Computed values

Task: estimate the HSE06 result for Sc on Si's site next to interstitial O in 4H-SiC (P63mc) (4H polytype, charge +1, spin 1, on the quasi-cubic site of Si, about C1 symmetry, nucleus: Sc with 1 O at 2.03 Å and 5 C at 2.08 to 2.63 Å, part of the defect, 2.48 Å from the atom with the most spin) (remark: the ground state is unsure).
Answer: net spin on the atom (in its Voronoi cell) 0.151 electrons, net p spin on the atom (in its PAW sphere) 0.036 electrons and net d spin on the atom (in its PAW sphere) 0.152 electrons

Q: What does r2SCAN give for Ta solute atom in the Σ9 (114)/[1-10] symmetric tilt GB of face-centred cubic Rh (replacing Rh at the most compressed boundary site, coverage of one solute atom per 1.23 nm²) (remark: this method missed its lab check)?
A: The segregation energy from a substitutional site in bulk Rh (negative if bound) is 0.33 eV.

Q: What does r2SCAN+rVV10 give for Hf0.75Zr0.25O2:Ca (Pca2₁, 3.12% cation-site substitution, 1.56% of O sites vacant for charge balance) (unstressed, one Hf23Zr8CaO63 SQS, +P to −P along the lowest unconstrained path located, 32 f.u. switched) (remark: not checked against measurements)?
A: The switching barrier is 52.2 meV per formula unit.

Task: estimate the r2SCAN+rVV10 result for a C atom (in C4H10AlO; bonded to 3 H and Al) of reacted AlMe2(OiPr) (split into C4H10AlO (on Ge and Si) and CH3 (on Si)) on buckled-dimer Si0.5Ge0.5(100)p(2×2) surface without adsorbates (coverage = 0.82/nm2) (remark: one random arrangement of the alloy; other products may be lower).
Answer: shortest bond length C-H 1.09 Å, longest bond length C-H 1.10 Å, bond length C-Al 1.94 Å and height above the adsorbate-free surface's top heavy atom 1.7 Å

Q: What does r2SCAN + one-dimensional multiphonon theory with HSE06 coupling give for an Au-on-Zn substitution (AuZn) in zinc-blende ZnS (F-43m, no. 216) (total spin moment of 1 μB in the 0 charge state and 0 μB in the -1 charge state) (remark: from an extrapolated curve; other routes probably dominate; such values missed their lab check badly, and real capture can be far faster)?
A: The direct multiphonon capture cross-section at 300 K (hole capture at charge -1) is 1.1e-16 cm².

Task: estimate the HSE06 result for Ga on Al's site next to Si on Al's site in alpha-Al2O3 (R-3c) (charge 0, spin 1/2, about C3 symmetry, nucleus: Al with 6 O at 1.84 to 2.01 Å, 3.31 Å from the atom with the most spin, mean of 3 alike) (remark: this charge is never the stable one; the isotropic part lacks core polarization).
Answer: isotropic ²⁷Al hyperfine coupling a 5.00 MHz and axial ²⁷Al hyperfine coupling b (A∥ = a + 2b) 0.56 MHz

Q: What does HISS + transition-state theory with r2SCAN prefactors give for interstitial H in amorphous In-Sn oxide (In:Sn = 5:1) (155-atom sample no. 5) (remark: a learned potential made the glass; the activation energy is too high, to judge by measurements on In-Ga-Zn oxides)?
A: The activation energy of the defect's diffusivity (charge +1, 100 to 400 °C) is 1.33 eV and the log10 of the diffusivity's Arrhenius prefactor in cm²/s (charge +1, 100 to 400 °C) is -1.3.

Task: estimate the optB88-vdW//rev-vdW-DF2 result for the reaction Ti(CH3)2Cp2* → Ti(CH3)Cp2* + CH3* on N/Ti-terminated TiN(100) (remark: this method puts whole depositions too far uphill).
Answer: reaction energy (each species adsorbed separately) -0.47 eV

Q: What does HSE06 give for interstitial H in non-crystalline In-Nb oxide of metal ratio In:Nb = 5:1 (averaged over sites) (remark: a learned potential made the glass; not checked against measurements; only 4 of 12 sites gave a value; in r2SCAN it would probably ionise first at some sites)?
A: The lowest single-hop barrier (charge -1, from H on metal to a hydroxyl) is 0.95 eV.

Q: What does r2SCAN give for an O atom (bonded to 1 In, 1 Ga and 2 Zn; 2.81 Å from the defect) at an O vacancy with one H 3.1 Å away (charge -1; as H on metal; the missing O was bonded to 1 Ga and 2 Zn; the metals nearest to the vacant site are Zn at 1.6 Å, Ga at 1.6 Å, Zn at 2.2 Å, Zn at 2.6 Å and In at 3.3 Å) in amorphous mixed oxide of indium, gallium and zinc in the atomic proportions 2:1:1 (remark: such values missed their lab check; a learned potential made the glass; the structure isn't a minimum in HSE06; it may ionize in a larger cell; metals trap two of the electrons, and in HSE06 such forms are almost never as stable as charge +1)?
A: The quadrupole coupling C_Q of ¹⁷O is 3.94 MHz and the field-gradient asymmetry η is 0.65.

Q: What does rev-vdW-DF2 give for the band of the antisymmetric Mo-C stretch of C bonded to three Mo, O and W (the highest in wavenumber of 3 such; one mode per cell) at the reacting site after the step W(CO)6 → W(CO)5* + CO* on bare Mo(110) (1.1 nm² cell) (remark: the product may have lower forms)?
A: The mean length of the stretching bonds is 2.164 Å.

Q: What does r2SCAN on HSE06 geometries give for N on O's site next to N on O's site in InGaZnO4 (P2/m) (Ga and Zn ordered in rows, charge +1, spin 1/2, on the O site with 2 Ga and 2 Zn at a mean 1.99 Å and the O site with 2 Ga and 2 Zn at a mean 1.99 Å, about C2h symmetry, nucleus: N with 1 N at 1.39 Å, 1 Ga at 1.85 Å and 2 Zn at 2.27 to 2.29 Å, part of the defect and with the most spin, mean of 2 alike)?
A: The net spin on the atom (in its Voronoi cell) is 0.403 electrons.

Q: What does r2SCAN+rVV10 give for a surface O atom (bonded to Si, and to Mo of the adsorbate; 0.1 Å above the adsorbate-free surface's top heavy atom) beside reacted Mo(NtBu)2(NMe2)2 (turned into C12H31MoN4 (with H from the slab, on O)) on (2×1)-reconstructed Si(100) surface with one Si–OH and one Si–H per dimer, all Si–OH on the same side of the row (coverage = 0.42/nm2) (remark: the surface is metastable, as it has a lower form; other products may be lower)?
A: The bond length O-Si is 1.62 Å and the bond length O-Mo (to the adsorbate) is 1.99 Å.

Q: What does LAK on r2SCAN geometries give for a Ga atom (bonded to 4 O at 1.83 to 1.89 Å) (the lower in coupling of 2 such) in amorphous mixed oxide of indium, gallium and zinc in the atomic proportions 2:3:1 (defect-free, melt-quenched sample 7) (remark: such values missed their lab check; a learned potential made the glass)?
A: The quadrupole coupling C_Q of ⁷¹Ga is 16.4 MHz.

Q: What does DD-RSH-CAM give for a Sb-on-Mg substitution (SbMg) in cubic MgZn3Se4 (P-43m, no. 215) (ordered phase of the alloy)?
A: The distance from the Sb atom to its nearest neighbour, Se (charge +3) is 2.52 Å, the displacement of the Sb atom from the lattice site (charge +3) is 0.01 Å, the distance from the Sb atom to its nearest neighbour, Se (charge +2) is 2.63 Å, the displacement of the Sb atom from the lattice site (charge +2) is 0.00 Å, the distance from the Sb atom to its nearest neighbour, Se (charge +1) is 2.73 Å and the displacement of the Sb atom from the lattice site (charge +1) is 0.00 Å.

Q: What does binary-encounter-Bethe (BEB) theory on G0W0 levels//ωB97X-D3(BJ) give for gaseous MoCl4(NMe2) (name: tetrachloro(dimethylamido)molybdenum) (remark: not checked against measurements)?
A: The peak total electron-impact ionization cross section is 27.5 Å² and the electron energy at the peak of the ionization cross section is 70 eV.

Q: What does rev-vdW-DF2 give for the band of the skeletal bend at N bonded to two C and two Ru (mixed with the Hf-N stretch of N bonded to two C and Hf; motion of the slab's own bonds; the lower in wavenumber of 2 such; one mode per cell) at the reacting site after the step Hf(NMe2)4 → Hf(NMe2)3* + NMe2* on Ru(0001), with a quarter layer of O in hcp hollows (2×2) (1.0 nm² supercell) (remark: such values missed their lab check in r2SCAN+rVV10; the product may have lower forms)?
A: The harmonic wavenumber is 303 cm-1.

Q: What does RPBE-D3//r2SCAN+rVV10 give for (benzene)(1,3-cyclohexadiene)ruthenium adsorbed on bare monoclinic WO3(001) (adsorbed without dissociation, 0.92/nm²) (remark: not checked against measurements; the gap nearly closes, so it's sensitive to the cell and method)?
A: The adsorption energy (negative if bound) is -1.45 eV.

Task: estimate the PBEsol ΔSCF on r2SCAN+rVV10 geometries result for a B atom (bonded to 3 Cl, and to As of the surface) of intact adsorbed BCl3 on bare, unpassivated (110) GaAs (coverage = 0.74/nm2) (remark: not checked against measurements).
Answer: core-level B 1s binding-energy shift (relative to B bonded to 3 Cl in gaseous BCl3) -2.92 eV

Task: estimate the optB88-vdW on rev-vdW-DF2 geometries result for an ordered monolayer of the phosphonic acid C12H24F3O3P (R-PO(OH)2 → RPO3H* + ½ H2, R = 12,12,12-trifluorododecyl) on clean Pt(111) (3.75 molecules per square nanometre, with 1 in the computational cell) (remark: not checked against measurements).
Answer: reaction energy per molecule (from the uncoated surface and the gas, negative if favourable) -2.34 eV

Task: estimate the HSE06 result for a Ga atom (bonded to 1 O at 1.84 Å, 2 N at 2.00 to 2.03 Å and 1 Ga at 2.61 Å; 1.8 Å from the defect's centre; 0.8 Å into the GaN from the interface) at an N vacancy (charge -1; 0.6 Å into the GaN from the interface) in a stack of SiO2 on (1-100)-oriented GaN (remark: one small model of the interface).
Answer: intrinsic-atomic-orbital (IAO) charge of Ga (ground state) 0.68 e

Task: estimate the r2SCAN molecular dynamics result for the recoil ejection of O from the surface of bare bixbyite Y2O3(111) (outermost O held by 3 O-Y bonds to the surface, knocked at 25° to the outward normal with a random open azimuth, 12.43 eV recoil, single trajectory, 1.94 nm² slab cell, 0 K).
Answer: force pulling the O back (at 5.22 fs) 3.51 eV/Å, force pulling the O back (at 10.07 fs) 4.62 eV/Å, force pulling the O back (at 15.52 fs) 3.99 eV/Å, force pulling the O back (at 22.82 fs) 2.31 eV/Å, force pulling the O back (at 30.88 fs) 1.35 eV/Å and force pulling the O back (at 40.75 fs) 0.99 eV/Å

Task: estimate the r2SCAN on HSE06 geometries result for a pair made of the Cu interstitial and a Mg-on-Hf substitution (Cu_i–Mg_Hf) in m-HfO2 (charge +2, spin 1/2, about C1 symmetry, nucleus: Hf with 7 O at 2.03 to 2.26 Å, 2.12 Å from the atom with the most spin).
Answer: net spin on the atom (in its Voronoi cell) -0.014 electrons

Q: What does PBEsol give for random substitution of iridium by indium in cubic Ir (Fm-3m, no. 225) (defect-to-lattice-site ratio 12.0:100)?
A: The shortest distance from In to the nearest In is 2.78 Å, the shortest distance from In to the nearest Ir is 2.68 Å and the shortest distance from Ir to the nearest Ir is 2.60 Å.

Q: What does ωB97X-D3(BJ) give for the gas-phase proton-transfer reaction WOF4 + CH3SH → WO(CH3S)F3 + HF?
A: The W-F distance (reacting bond in the first reactant) is 1.85 Å, the W-F Mayer bond order (reacting bond in the first reactant) is 1.02, the Hirshfeld charge on the W in the first reactant is 1.01 e, the H-S distance (reacting bond in the second reactant) is 1.34 Å and the H-S Mayer bond order (reacting bond in the second reactant) is 0.98.

Task: estimate the r2SCAN result for an O atom (bonded to 3 In and 1 Zn; 2.71 Å from the defect) at interstitial H (charge +1; as a hydroxyl; nearest metals Zn at 2.4 Å, Zn at 2.5 Å, Zn at 2.5 Å, In at 2.8 Å and Zn at 2.9 Å) in amorphous ternary oxide containing indium and zinc in a mole ratio of 2 to 1 (remark: such values missed their lab check; a learned potential made the glass).
Answer: quadrupole coupling C_Q of ¹⁷O 2.84 MHz and field-gradient asymmetry η 0.68

Q: What does HSE06 give for a pair made of a Zn-on-In substitution and a Ga-on-In substitution (ZnIn–GaIn) in bixbyite In2O3 (Ia-3, no. 206) (charge 0, spin 1/2, on the In site with 6 O at a mean 2.18 Å and the In site with 6 O at a mean 2.19 Å, about C1 symmetry, nucleus: O with 4 In at 2.13 to 2.27 Å, 2.71 Å from the atom with the most spin) (remark: a lower, rearranged state exists)?
A: The principal ¹⁷O hyperfine value (smallest in size) is 1.98 MHz, the principal ¹⁷O hyperfine value (middle in size) is 2.34 MHz, the principal ¹⁷O hyperfine value (largest in size) is -29.4 MHz and the core-polarization part of the isotropic ¹⁷O hyperfine coupling is 8.88 MHz.

Task: estimate the PBEsol result for polar orthorhombic (Pca21) Hf0.5Zr0.5O2 with La on 12.5% of the cation sites and F on 6.25% of the anion sites (σ = 0, single SQS configuration, Hf14Zr14La4O60F4).
Answer: mean static permittivity (at fixed strain) 25.4, static permittivity along the long axis a (at fixed strain) 21.8, static permittivity along b (at fixed strain) 26.6 and static permittivity along the polar axis c (at fixed strain) 27.8

Task: estimate the r2SCAN result for Nb diffusing by the vacancy mechanism in cubic PtAl2 (Fm-3m, no. 225) (substitutional on the Al site, paired with an Al vacancy, chemical potentials limited by the elemental phases or spontaneous vacancy formation, competing compounds neglected) (remark: this method missed its lab check; diffusion in real samples may be far faster).
Answer: activation energy of diffusion with equilibrium vacancies (Pt-rich) 2.13 eV and activation energy of diffusion with equilibrium vacancies (Al-rich) 3.58 eV

Q: What does HISS give for C on N's site with added H near the interface of pseudomorphic Al0.25Ga0.75N on GaN(0001) (3.6 Å into the Al0.25Ga0.75N from interface 1, the Ga face, (0001), of GaN against Al0.25Ga0.75N) (remark: one site in one model; not checked against measurements)?
A: The passivation reaction energy (negative if exothermic) exchanging atoms with H2 molecules (Fermi level at mid-gap of GaN) is -0.48 eV.

Task: estimate the r2SCAN on HSE06 geometries result for a pair made of a N-on-O substitution and a N-on-O substitution (NO–NO) in periclase (MgO) (charge -1, spin 1/2, about D2h symmetry, nucleus: Mg with 2 N at 2.09 to 2.10 Å and 4 O at 2.11 to 2.16 Å, 2.09 Å from the atom with the most spin, mean of 2 alike) (remark: the isotropic part lacks core polarization).
Answer: isotropic ²⁵Mg hyperfine coupling a 7.65 MHz and axial ²⁵Mg hyperfine coupling b (A∥ = a + 2b) -0.78 MHz

Q: What does PBEsol on HSE06 geometries give for a pair made of a Ti-on-Ga substitution and a Ca-on-Ga substitution (TiGa–CaGa) in monoclinic Ga2O3 (charge +1, spin 1/2, on the Ga site with 6 O at a mean 2.00 Å and the Ga site with 6 O at a mean 2.00 Å, about C1 symmetry, nucleus: Ti with 6 O at 1.81 to 2.11 Å, part of the defect, 5.12 Å from the atom with the most spin) (remark: transition-metal guests' couplings missed their lab check)?
A: The isotropic ⁴⁷Ti hyperfine coupling a is 0.03 MHz and the axial ⁴⁷Ti hyperfine coupling b (A∥ = a + 2b) is -0.02 MHz.